{"formula": "LaScNi4", "sg": "F-43m, cubic", "case": "neutral La vacancy defect, supercell of 24 atoms", "xc": "DFT-r2SCAN", "mean density of states in a window of roughly ±0.4 eV centred on E_F [states/eV per atom]": 0.791}